Calculated properties

Compound & System & Theory & Remark & Result \\
\hline
amorphous In-Ga-Zn-O (In:Ga:Zn = 1:4:1) & O atom (neighbours Ga at 1.90 Å (which has 5 O), Zn at 1.99 Å (3 O), In at 2.20 Å (5 O), In at 2.22 Å (5 O); 2.56 Å from the defect) at interstitial H (charge -1; as H on metal; nearest metals Zn at 1.8 Å, In at 1.9 Å, Ga at 2.9 Å, Zn at 2.9 Å and In at 3.1 Å) & LAK ΔSCF on r2SCAN geometries & not checked against measurements; a learned potential made the glass; usually not the lowest form at this charge; without the cell's charged background, about 0.2 eV higher per unit of positive charge & core-electron binding energy shift ΔCEBE of O 1s from the O mean in the defect-free film -0.71 eV \\
aqueous cleavage of the Si-Si bond of SiH$_{3}$-SiH$_{3}$ (a cluster model of silicon) by F⁻ & explicit solvation by 2 further H2O, 1 mol dm⁻³ etchant, by an associative mechanism & ωB97M-V/C-PCM//B3LYP-D4 & this method missed its lab check; no saddle was found, so a constrained structure stands in for it & ΔG(TS3, Si–O formation) vs. separated reactants at 25 °C 67.0 kJ/mol \\
GaN & pair made of Mg at the Ga position and a Ga-site vacancy, M$_{tot}$ = 3 μ_B at q = -1, M$_{tot}$ = 2 μ_B at q = -2 & HSE06 & the spin is unsure; the pair isn't bound at some charges & mass-weighted lattice relaxation ΔQ between the -1 and -2 charge states 1.66 amu^½ Å; ΔR$_{max}$ between charge states -1 and -2 0.12 angstrom \\
ZrF$_{4}$ in the amorphous phase & reaction ZrI3* + F* + SiI4(g) → ZrI4* + SiFI3(g) at a top Zr atom (originally bonded to 6 F), 1.39 nm² surface cell & rev-vdW-DF2//r2SCAN+rVV10 & not checked against measurements; one site of one small amorphous model & energy change on ligand uptake -0.11 eV \\
a Ge vacancy near the interface of SiO2 on relaxed Si0.25Ge0.75(001) & 3.3 Å into the Si0.25Ge0.75 from interface 2, at a site bonded to 3 Ge + 1 Si & TASK & one site in one model; a metastable level in HSE06; the defect moves or rebonds away from this site; its rebonding leaves an atom further out short of a bond; not converged with the cell's size; the same calculation in HSE06 missed its lab check & -3/-4 trap level above the Si$_{0.25}$Ge$_{0.75}$ valence band edge 0.59 eV \\
amorphous SiO$_{2}$ with surface densities of 2.1 OSi(CH3)3 per nm² and 2.1 OH per nm² & recoil ejection of H from the surface, 1.45 nm² slab at 0 K, H launched at 8.55 eV along the outward normal from 3.80 Å below the top atom, 1 bond to substrate O, single run & r2SCAN molecular dynamics & a learned potential made the glass & E$_{kin}$,⊥ of the H atom at 1.36 fs 7.42 eV; E$_{kin}$,⊥ of the H atom at 2.89 fs 4.96 eV; E$_{kin}$,⊥ of the H atom at 4.75 fs 3.03 eV; E$_{kin}$,⊥ of the H atom at 6.94 fs 2.20 eV; E$_{kin}$,⊥ of the H atom at 9.31 fs 1.83 eV; E$_{kin}$,⊥ of the H atom at 12.18 fs 1.68 eV \\
adsorbate-free monoclinic ZrO$_{2}$(001) & etch step (*Cl)3(*O)(*OH)ZrCl → the surface without it + ZrCl4(g) (ZrCl4 leaving; once the site has reacted with 4 HCl), 1.07 nm² surface cell & RPBE//r2SCAN+rVV10 & not checked against measurements; the surface is metastable, as it has a lower form & rxn energy (to sep. products) 0.29 eV \\
GaAs & pair made of an As-on-Ga antisite and Sn at the Ga position, charge 0, spin 1/2, about Cs symmetry, nucleus: As with 3 As at 2.51 Å, part of the defect and with the most spin & DD-PBE0 on HSE06 geometries & the isotropic part lacks core polarization & isotropic part of the ⁷⁵As hyperfine interaction 918 MHz; ⁷⁵As anisotropic HFCC (A∥ − A$_{iso}$)/2 120 MHz \\